First-principles data

cubic Ca3MgSe4 [Pm-3m] was studied in WC, where its ΔE_mix vs. Fm-3m MgSe and Fm-3m CaSe equals 36.57 meV/atom.